Computed values

According to r2SCAN+rVV10, gold scandium telluride (AuScTe2) (space group #113) has a Vzz at the Au nucleus of 6.72 ×10²¹ V/m², an asymmetry parameter η of the Au EFG tensor of 0.00, a magnitude of CQ(Au) of 88.9 MHz and a max. NQR freq. (Au) of 44.5 MHz.

At the DFT (r2SCAN) level, intermetallic ZrRhAu (space group #194) shows a Vzz at the Au nucleus of -6.38 ×10²¹ V/m², an asymmetry parameter η of the Au EFG tensor of 0.00, a magnitude of CQ(Au) of 84.3 MHz and a max. NQR freq. (Au) of 42.2 MHz.